DFT results

| Crystal | Space group | Case | Functional | Remark | Configurational energy (P3m1 ordering taken as zero) [meV per atom] |
|---|---|---|---|---|---|
| trigonal Bi2TiHf3As2 | No. 164 | P-3m1 order with 50% unlike pairs | HSE06 | doubtful: it includes the strain energy of another functional's geometry | 0.136 |
| monoclinic AlTiN2 | No. 8 | - | HSE06 | doubtful: it includes the strain energy of another functional's geometry | -80.49 |
| WSSe | P-3m1 | - | PET-OMAD-S+D3(BJ) (machine-learned potential) | - | 3.212 |
| trigonal Pb2Zr3HfAs2 | No. 164 | P-3m1 order with 17% unlike pairs | mBEEF | doubtful: it includes the strain energy of another functional's geometry | 0.107 |